* Cs4Sn2Te7 in C2/c: r2SCAN+rVV10 hole mass (along b) 1.7 m_e, hole mass (at 8° from [101]) 9.9 m_e, hole mass (at 16° from [10−1]) 13 m_e
* Ta2Nb2Pd in I4/mmm: r2SCAN mean Bader charge (Ta) 0.49 e, mean Bader charge (Nb) 0.14 e, mean Bader charge (Pd) -1.26 e
* Hf2ZnGe in P21/m: r2SCAN nearest neighbours (Zn–Ge) 2.48 Å, nearest neighbours (Hf–Zn) 2.73 Å, nearest neighbours (Hf–Ge) 2.76 Å
* U3Ir3Sb4 in I-43d: r2SCAN formation energy -0.7 eV/atom
* VSiF6 in R-3: r2SCAN+U shifted to the HSE06 gap refractive index at long wavelengths 1.43, electronic permittivity 2.05, refractive index at 589 nm 1.44, birefringence at long wavelengths 0.001, birefringence at 589 nm 0.001, Abbe number 110
* Bi4Ti3O12 in C2/m: r2SCAN shifted to the HSE06 gap + spin-orbit coupling refractive index at long wavelengths 2.43, electronic permittivity 5.90, refractive index at 589 nm 2.53, birefringence at long wavelengths 0.125, birefringence at 589 nm 0.148, Abbe number 19; vs observed: Bi4Ti3O12 (phase not stated): refractive index 2.6725 (at 589 nm)
* Sc6Sn2Si in P-62m, 119Sn Mössbauer spectrum: r2SCAN isomer shift against CaSnO3 or SnO2 (Sn) 1.75 mm/s, quadrupole splitting (Sn) -0.61 mm/s, field gradient Vzz (Sn) 7.38 ×10²¹ V/m², field gradient's asymmetry (Sn) 0.00
* Ni5Al in Cmmm: r2SCAN reflectance (450 nm) 62 %, reflectance (550 nm) 65 %, reflectance (633 nm) 66 %, reflectance (650 nm) 67 %
* V10Ge3Si3 in Fmm2: r2SCAN log moment slope with log volume 14.0, hydrostatic bulk modulus 153 GPa
* NbGaAl2 in I-4m2: r2SCAN wavelength (dip in reflectance) 520 nm, reflectance (dip in reflectance) 50 %
* TiMnAl2 in P4/mmm: r2SCAN site moments (Ti) -0.45 μB, site moments (Mn) 3.45 μB, site moments (Al) -0.04 μB
* Y3IrPt2In3 in P-62m: r2SCAN unscreened plasma energy of free electrons 3.88 eV, least unscreened plasma energy over polarisations 3.56 eV, lowest plasmon 12.98 eV, sunlight absorbed by an opaque piece 45 %, daylight through a 10 nm film 32 %, width of hyperbolic range 0.00 eV
* RaMnF6 in R-3m: r2SCAN+U shifted to the HSE06 gap refractive index at 589 nm (across c) 1.65, refractive index at 589 nm (along c) 1.67
* BaSr5In6 in Cmmm: r2SCAN states at the Fermi level per eV per atom of its element (Ba 5d) 0.49, states at the Fermi level per eV per atom of its element (Sr 4d) 0.35, states at the Fermi level per eV per atom of its element (In 5s) 0.046, states at the Fermi level per eV per atom of its element (In 5p) 0.54
* YMg11In in C2/m: r2SCAN mean Bader basin volume (Y) 23.3 Å³, mean Bader basin volume (Mg) 15.0 Å³, mean Bader basin volume (In) 68.4 Å³
* SrSnOTe in Pnma: r2SCAN+rVV10 electron density of states mass 1.8 m_e, effective density of conduction states at 300 K 5.9e+19 per cm³, distance to the next conduction band 0.00 eV, hole mass 0.60 m_e, hole density of states mass 0.94 m_e, effective density of valence states at 300 K 2.3e+19 per cm³
* BaBiCr2O8 in C2/m: r2SCAN+U sizes of spin moments (with spin-orbit coupling, Cr) 0.41 μB, net spin moment (with spin-orbit coupling) 0.98 μB per formula unit
* YRh5Sn2 in Immm: r2SCAN (remark: elastically unstable) elastic constant (C11) 179 GPa, elastic constant (C12) 113 GPa, elastic constant (C13) 132 GPa, elastic constant (C22) 180 GPa, elastic constant (C23) 141 GPa, elastic constant (C33) 238 GPa
* YMgPt6 in P4/mmm: r2SCAN mean Bader basin volume (Y) 12.0 Å³, mean Bader basin volume (Mg) 5.0 Å³, mean Bader basin volume (Pt) 18.7 Å³
* Sc3PdAuIn3 in P-6: r2SCAN volume 21 Å³/atom
* Pt3Bi2Sb2 in P21/c: r2SCAN mean Bader basin volume (Pt) 23.1 Å³, mean Bader basin volume (Bi) 25.3 Å³, mean Bader basin volume (Sb) 23.7 Å³
* Cu2ZnB2O6 in P21/c: HSE06 computed band gap 4.0 eV
* Ti4GeN3 in P63/mmc: r2SCAN electrons per atom (filled shells, N 2p) 4.2, band centre from the Fermi level (filled shells, N 2p) -5.72 eV
* La2NiIrGe4 in Amm2: r2SCAN interband ε2 (0.5 eV) 50, interband ε2 (0.75 eV) 34, interband ε2 (1 eV) 27, interband ε2 (1.25 eV) 19, interband ε2 (1.5 eV) 17, interband ε2 (2 eV) 14
* WNi12In3 in P4/mmm: r2SCAN net magnetic moment 0.1 μB/atom
* EuPt2Si2 in I4/mmm: r2SCAN largest spin moment within a sphere 6.72 μB
* ScZr2TiN4 in P2/m: r2SCAN interband ε2 (3 eV) 2.0, interband ε2 (5 eV) 6.8
* C22H28I2N4O2PtS2 in P-1: HSE06 computed band gap 3.2 eV
* Al2SnO4F2 in Pnma: r2SCAN hole mass (along c) 1.1 m_e, hole mass (along b) 4.3 m_e, hole mass (along a) 12 m_e
* Tl5InCl6 in C2/m: r2SCAN+rVV10 volume 32 Å³/atom
* La12Cu5In in Immm: r2SCAN magnetisation 0.013 T, spin polarisation at Fermi level -3 %
* MgNb2Ru5B2 in P4/mbm: r2SCAN absorption of a small sphere in water (400 to 700 nm) 8.7 μm²/μm³, absorption of a small sphere in water (700 to 1350 nm) 4.0 μm²/μm³